Simulation summary

[DFT-PBEsol] Nb₅Si₃ (niobium silicide) in Fmmm, no. 69, substitutional Y on the Nb site (Y_Nb) (site 3 of 3), 1 out of 20: average DOS within approximately ±0.4 eV of the Fermi level = 0.406 states/eV per atom
[DFT-r2SCAN] Zr2TiTe6, neutral Zr-on-Te antisite (next to 2 Ti and 1 Zr) in a sheet, 27-atom cell, from the pure elements: ΔEf = 2.67 eV
[BLYP] intermetallic Sc₃HfAl₈ in Cm, no. 8, neutral Al vacancy (V_Al) (site 2 of 4), cell size N_atoms = 36: average DOS within approximately ±0.4 eV of the Fermi level = 0.607 states/eV per atom
[DFT-HSE06] Sc6CuAuAl4 in I4/mmm: polycrystalline transverse sound velocity = 3.271 km s⁻¹, elastic Debye temperature θD = 405.3 K
[HSE12s] intermetallic Y₅RuIr₄ in P4/mmm, no. 123: computed band gap Eg = 0.00 eV
[DFT-HSE06] InGa₅P₂As₄ in Pm, no. 6: computed band gap Eg = 1.45 eV
[MS-B86bl] Ag2Te3 in Immm, (001) surface, 14.9 Å film (remark: doubtful: it includes the strain energy of another functional's geometry): specific surface energy = 0.14 J m-2
[HISS] Cu₃ZnF₈ (copper zinc fluoride) in Cm, no. 8, substitutional Ag on the Cu site (Ag_Cu) (site 2 of 3), 1 out of 9 (remark: doubtful: the cell isn't fully relaxed): total spin moment ms of the cell = 7 μB, maximum spin magnetic moment on a single atom = 0.876 μB
[DFT-HSE06] intermetallic Nb₁₄RuPt in Cmmm, no. 65, neutral Nb vacancy (V_Nb) (site 4 of 6), 32-atom cell, chemical potentials of the pure elements (remark: doubtful: it includes the strain energy of another functional's geometry): ΔEf = 3.15 eV
[DFT-HSE06] Hg₅S₂Se₂Te in I4̄m2, no. 119, (100)-oriented surface, d_slab = 8.7 Å: E_vac − E_VBM = 5.63 eV
[HSE12] InAl₂BAs₄ in R3m, no. 160, (112̄0)-oriented surface, d_slab = 3.9 Å (remark: doubtful: it includes the strain energy of another functional's geometry): specific surface energy = 0.39 J m-2
[HSEsol] Sr₅S₄Se in C2/m, no. 12, (100)-oriented surface, d_slab = 18.4 Å: computed band gap Eg = 1.72 eV
[r²SCAN+SOC] VRuCoSi₃ (vanadium ruthenium cobalt silicide) in R3m, no. 160, substitutional Cu on the Ru site (Cu_Ru), 1 out of 4: energy of substitution = 0.76 eV
[vdW-DF-C09] intermetallic CoPdAu₂In in P3m1, no. 156, neutral Co antisite on the Au site (Co_Au) (8-fold site), 30-atom cell, chemical potentials of the pure elements (remark: doubtful: it includes the strain energy of another functional's geometry): ΔEf = 1.41 eV
[r²SCAN+D3(BJ)] Na₃VBr₆ (sodium vanadium bromide) in C2, no. 5: computed band gap Eg = 0.82 eV
[DFT-r2SCAN] Ca₂CuO₃ (calcium copper oxide) in Immm, no. 71, substitutional Cd on the Ca site (Cd_Ca), 1 out of 10: average DOS within approximately ±0.4 eV of the Fermi level = 0.128 states/eV per atom
[HSE12] intermetallic TaW₄ in I4/m, no. 87: average DOS within approximately ±0.4 eV of the Fermi level = 0.287 states/eV per atom
[HSE03] Ba₂IrAgN (barium iridium silver nitride) in P4/mmm, no. 123: average DOS within approximately ±0.4 eV of the Fermi level = 0.355 states/eV per atom
[DFT-HSE06] MgCd₃S₃Se in Cm, no. 8, (010)-oriented surface, d_slab = 10.3 Å: specific surface energy = 0.42 J m-2
[DFT-PBEsol] Sn₅Ge₇ (tin germanide) in P3, no. 143, substitutional In on the Sn site (In_Sn) (next to 1 Ge and 3 Sn), 1 out of 15: energy of substitution = 0.28 eV
[rev-vdW-DF2] intermetallic NiFe in I4₁/amd, no. 141, (101)-oriented surface, d_slab = 12.5 Å (remark: doubtful: it includes the strain energy of another functional's geometry): specific surface energy = 2.78 J m-2
[DFT-r2SCAN] intermetallic Au₂SnBi in P6̄m2, no. 187 (remark: doubtful): Fermi velocity averaged over the Fermi surface = 8.234 10⁵ m/s
[SevenNet-l3i5 (machine-learned potential)] Hf₃BSe₃ in P2₁/m, no. 11, (010)-oriented surface, d_slab = 8.9 Å: specific surface energy = 1.12 J m-2
[DFT-r2SCAN] intermetallic Pd₃AgCu₂ in P3̄m1, no. 164, (101̄0)-oriented surface, d_slab = 9.4 Å: nearest-neighbor distance averaged over all atoms = 2.578 Å, height difference between the highest and lowest nuclei in the film = 8.511 Å, min. internuclear distance = 2.462 Å